hydroxylated monoclinic HfO2(-111), with 2.3 terminal OH and 2.3 bridging OH per nm², band of the bend of OH bonded to two Hf (the lower in wavenumber of 2 such; 2 modes per cell) at the reacting site before the step O-H* + Si2Cl6 → O-Si(SiCl3)Cl2* + HCl (SiCl3 = trichlorosilyl), 1.3 nm² cell
functional: rev-vdW-DF2
remark: such values missed their lab check in r2SCAN+rVV10
intensity-weighted band center in the harmonic approximation: 939 1/cm

(2×1)-reconstructed silicon (100) surface with one chlorine atom bonded to each dimer atom, one impact of a neutral 25 eV F atom, at the instant of maximum force on the projectile, normal incidence onto a 0 K slab, aimed 0.1 Å from the highest Si, flight line 0.75 Å from Cl (1.9 Å above the top) and 0.10 Å from Si (at the top)
functional: r2SCAN+rVV10 on r2SCAN geometries
remark: not checked against measurements; one trajectory, not a mean
potential energy V (zero for the slab at rest with the projectile far away): 9.41 eV

otherwise H-terminated Ge(001)-(2×1), reaction B(C2H5)2* → BH(C2H5)* + C2H4(g) (β-hydride elimination; the group's β H atom goes to the B atom that bore the alkyl) at the two atoms of one dimer (Ge-B(C2H5)2 and Ge-H), slab model with a 2.56 nm² lateral cell
functional: ωB97M-V//r2SCAN+rVV10 with a CCSD(T) cluster correction
remark: not checked against measurements; a lower path may exist; no saddle was found
ΔE‡: 1.61 eV

La,V-codoped polar orthorhombic HfO2 (Pca2₁) with 3.12% La and 3.12% V on the cation sites, zero external stress, one special quasi-random Hf30LaVO64 cell, domain-wall-free switching with interchange of the spacer and polar layers
functional: GGA-PBEsol
remark: not checked against measurements
energy of the switched state referenced to the as-built state, dopants staying on the same sites: -1.3 meV per formula unit
P_s along c (ΔP/2): 49.5 μC/cm²

α-cristobalite SiO2(101) with 4.9 single silanols per nm², reaction O-H* + Fe(acac)3 → O-Fe(acac)2* + Hacac (first ligand exchange), 1.63 nm² cell
functional: rev-vdW-DF2//r2SCAN+rVV10
remark: not checked against measurements
E_ads before reaction (negative = bound): -1.21 eV
reaction energy from separated reactants to separated products: -0.59 eV
energy of the separated products relative to the separated reactants, at the best site found: -0.77 eV
reaction energy from separated reactants to adsorbed products, before desorption: -1.11 eV
E_des of the gaseous product: 0.51 eV

In-Ga-Zn oxide (amorphous, 2:3:1 metal atomic ratio), O atom (bonded to 1 In and 2 Ga; 2.79 Å from the defect) at interstitial H (charge -1; as H on metal; nearest metals In at 1.9 Å, In at 1.9 Å, In at 2.8 Å, Ga at 3.0 Å and Ga at 3.1 Å)
functional: r²SCAN
remark: such values missed their lab check; a learned potential made the glass; usually not the lowest form at this charge; includes a lasting rearrangement of the glass
electric quadrupole coupling constant C_Q of the O-17 nucleus: 5.53 MHz
quadrupole asymmetry parameter η: 0.53

La-W co-doped m-Hf0.5Zr0.5O2 (P21/c), 12.5 cat% La and 6.25 cat% W, fully relaxed Hf13Zr13La4W2O64 supercell, one special quasi-random structure
functional: GGA-PBEsol
remark: not checked against measurements; the monoclinic phase is strongly distorted
energy referenced to the polar Pca21 structure: -34.6 meV per formula unit

amorphous In-Ga-Zn oxide (In:Ga:Zn = 3:2:1), O atom (bonded to 2 In and 2 Ga; 2.72 Å from the defect) at an O vacancy holding two H (charge 0; as two H on metals; the missing O was bonded to 2 In, 1 Ga and 1 Zn; nearest metals Zn at 1.7 Å, Ga at 2.0 Å, In at 2.8 Å, In at 2.8 Å and In at 3.2 Å)
functional: LAK on r2SCAN geometries
remark: such values missed their lab check; a learned potential made the glass; includes a lasting rearrangement of the glass
electric quadrupole coupling constant C_Q of the O-17 nucleus: -2.21 MHz

monoclinic HfO2(001) film with Ti3AlC(001) top and bottom electrodes, Al atom (bonded to 1 O at 1.90 Å and 5 Ti at 2.76 to 3.14 Å; 2.7 Å from the defect's centre; in the electrode's outer plane) at a Ti vacancy (in the electrode's outer plane) in a stack
functional: r2SCAN ΔSCF
remark: atoms' shifts narrowly missed their lab check; one small model of the interface; atoms move off their sites; the stack's own moments are left out
Al 2p BE (vs. E_F, calibrated to one measured line): 72.95 eV

the reaction AlI3* → AlI2* + I* on Al/Rh-terminated RhAl(110)
functional: harmonic transition-state theory on r2SCAN+rVV10//rev-vdW-DF2
remark: the same calculation in rev-vdW-DF2 missed its lab check on barriers; a pose with a barely broken bond is lower; it probably has a faster way to split; no saddle, as the path falls straight to the products
300 °C reverse rate constant per site at unit coverages, log10(k/s⁻¹): 9.5

gaseous InMe(nPr), name: methyl(propyl)indium
functional: binary-encounter-Bethe (BEB) theory on G0W0 levels//ωB97X-D3(BJ)
remark: not checked against measurements
peak position of the electron-impact ionization cross section: 70 eV

polar orthorhombic (Pca21) ZrO2 with In on 6.25% of the cation sites and compensating vacancies on 1.56% of the O sites, (111) film at +2% biaxial strain, one quasi-random Zr30In2O63 cell, uniform polarization reversal with oxygen crossing the cation planes, through Pbcm
functional: r²SCAN
remark: not checked against measurements
energy barrier to polarisation reversal, ΔE_b: 176.6 meV per formula unit
energy of the switched state referenced to the as-built state, dopants staying on the same sites: 12.7 meV per formula unit
P_s along c (ΔP/2): 73.0 μC/cm²

alpha-Al2O3 (space group R-3c), interstitial Mo, charge +1, spin 1/2, about Ci symmetry, nucleus: Mo with 6 O at 2.12 to 2.14 Å and 2 Al at 2.26 Å, part of the defect and with the most spin
functional: r2SCAN on HSE06 geometries
remark: transition-metal guests' couplings missed their lab check; the orbital term is left out, and may be large
isotropic ⁹⁵Mo hyperfine coupling a: 107 MHz
anisotropic ⁹⁵Mo hyperfine constant b (A∥ = a + 2b): -20.4 MHz

TiN(100) surface without adsorbates, one impact of a neutral 25 eV Xe atom, normal incidence, impact parameter 1.08 Å to a topmost N and 1.12 Å to Ti at 0.2 Å below the top, T = 0 K, at maximum force on the projectile
functional: PBEsol on r2SCAN geometries
remark: not checked against measurements; one trajectory, not a mean
potential energy V (zero for the slab at rest with the projectile far away): 9.97 eV

the product complex of the gas-phase protolysis Pt(NH2)2F4 + NH3 → Pt(NH2)3F3 + HF, singlet
functional: ωB97X-D3(BJ)
remark: spin-contaminated; a species has a lower, rearranged form
entropy change from the isolated reactants at 298 K and 1 bar: -133.3 J/(mol K)

SiC (space group F-43m, No. 216), under uniaxial strain perpendicular to (110), in-plane lattice parameters fixed
functional: r²SCAN
Si-C bond length (most elongated bond of this type) under a tensile strain of 33%: 2.344 Å

initially bare Mo(100), then modified (added F: 10.1 per nm²), recoil ejection of Mo from the surface, kick along the outward normal to the Mo atom, which has 9 Mo-Mo and 2 Mo-F bonds to the surface and lies 1.43 Å below the highest atom, 0.79 nm² cell at 0 K, one trajectory after a recoil of 9.609 eV
functional: r2SCAN molecular dynamics
out-of-plane kinetic energy of the molybdenum atom at 119.91 fs: 1.99 eV
out-of-plane kinetic energy of the molybdenum atom at 149.33 fs: 1.04 eV
out-of-plane kinetic energy of the molybdenum atom at 188.56 fs: 0.68 eV

gaseous SnMe2Cl2, name: dichlorodimethyltin
functional: binary-encounter-Bethe (BEB) theory on G0W0 levels//ωB97X-D3(BJ)
remark: not checked against measurements
⟨σ_ion v⟩ for Maxwellian electrons at kT_e = 2 eV: 3.3e-16 m³/s
⟨σ_ion v⟩ for Maxwellian electrons at kT_e = 3 eV: 3.2e-15 m³/s
⟨σ_ion v⟩ for Maxwellian electrons at kT_e = 5 eV: 2.3e-14 m³/s
⟨σ_ion v⟩ for Maxwellian electrons at kT_e = 10 eV: 1.2e-13 m³/s

zincblende BN, carbon–magnesium defect pair (C(B)–Mg(B)), charge -2, C1 symmetry, local vibrational mode: the only one
functional: r²SCAN
remark: may lie within the host's longitudinal optical band
KE(defect C)/KE(mode): 0.51
fractional contribution to the kinetic energy of the mode from one nitrogen atom located 1.41 Å from the defect carbon: 0.19
fractional contribution to the kinetic energy of the mode from one nitrogen atom located 1.45 Å from the defect carbon: 0.12
angular deviation from ⟨110⟩ of the motion of the carbon atom in the defect: 11 °

amorphous Ga2O3, O atom (bonded to 4 Ga; 3.74 Å from the defect) at an O vacancy (charge +2; the missing O was bonded to 3 Ga; nearest metals Ga at 1.9 Å, Ga at 1.9 Å, Ga at 2.0 Å, Ga at 3.1 Å and Ga at 3.2 Å)
functional: HSE06 on r2SCAN geometries
remark: such values missed their lab check; a learned potential made the glass
electric quadrupole coupling constant C_Q of the O-17 nucleus: 2.57 MHz

hydroxylated (0001) surface of hexagonal La2O3 with 10.0 OH groups per nm², reaction O-H* + ZrCl4 → O-ZrCl3* + HCl (first ligand exchange), slab model with a 1.20 nm² lateral cell
functional: RPBE//r2SCAN+rVV10
remark: r2SCAN+rVV10 missed its lab check on barriers; a higher saddle may lie on the way
activation energy from an intermediate: 0.84 eV
TS energy vs. separated reactants: -1.12 eV
activation energy of the reverse reaction starting from an intermediate: 0.94 eV
effective energy barrier including the desorption step (largest climb from any state to any later state): 0.84 eV

Al0.75Sc0.25N:As (wurtzite, 8.33% of anion sites substituted), 0 GPa, one Al36Sc12N44As4 quasirandom supercell, spatially uniform +P to −P switching through P6_3/mmc
functional: r2SCAN+rVV10
volume per cation site at the transition state: 22.91 Å3
(c/a)_TS: 1.289
calculated energy gap (at the transition state): 1.35 eV

clean (111) surface of iridium, O atom (in CO; bonded to C) of the adsorbed product of the step Ni(CO)4 → Ni(CO)3* + CO*, at a coverage of 0.98/nm²
functional: PBEsol ΔSCF on r2SCAN+rVV10 geometries
remark: not checked against measurements; the product may have lower forms
ΔBE(O 1s) vs. O bonded to C in Ni(CO)4(g) (adsorbate-free surface work function Φ added): -2.55 eV

clean (0001) surface of ruthenium, band of the in-plane vibration of H bonded to three Ru (mixed with the up-and-down vibration of H bonded to three Ru; the higher in wavenumber of 2 such; one mode per cell) at the reacting site before the step SiH3* → SiH2* + H* (earlier: SiH4 dissociates at its bond to H), computational cell 1.0 nm² in area
functional: r2SCAN+rVV10
remark: not checked against measurements; other bonds also changed, which the equation doesn't show
IR intensity per cell with the field normal to the surface: 0.4 km/mol